First-principles data

Q: What does r2SCAN+rVV10 shifted to the HSE06 gap give for Rb3NaAu2Sb2 in #6?
A: The principal refractive index at 589 nm (35° from a) is 2.85, the index of refraction along b at a wavelength of 589 nm is 4.16 and the principal index of refraction at λ = 589 nm with vibration direction 53° from c is 4.16.

Task: estimate the r2SCAN+rVV10 shifted to the HSE06 gap result for (CS2)(S12) in #166.
Answer: ordinary refractive index at 589 nm 2.32 and refractive index along the c axis at 589 nm 2.45